Simulation summary

crystal, symmetry, case, method, average DOS within approximately ±0.2 eV of the Fermi level [states/eV per atom]
Nb6Cr2Sn, Imm2, under biaxial strain of +3% in the (001) plane, DFT (LDA), 1.113